Calculated properties

Na$_2$Ag$_2$TiSe$_4$ (C222) | MACE-MPA-0 (machine-learned potential) | E$_{form}$: -0.8 eV per atom
fluorite-type germanium(IV) oxide | DFT-HSE06 | E$_{form}$: -0.9 eV per atom; vs experiment: GeO2 (phase not stated): formation enthalpy = -580 kJ/mol (298 K)
Na2LaInTe4 (P2/m) | AM05 (remark: doubtful: it includes the strain energy of another functional's geometry) | E$_{form}$: -0.9 eV per atom
Cd$_2$Mg$_3$STe$_4$ (R3m) | DFT-r2SCAN | E$_{form}$: -0.9 eV per atom